[ωB97X-D3(BJ)] gaseous VCl3(NiPr2)⁺, singlet, cation of: trichloro(diisopropylamido)vanadium (remark: the ion is at best metastable): Hirshfeld atomic charge of V = 0.43 e, algebraically smallest Hirshfeld charge of an individual chlorine atom = 0.00 e, most positive Hirshfeld charge on a single Cl atom = 0.07 e, HPA charge on N(iPr)₂ = 0.49 e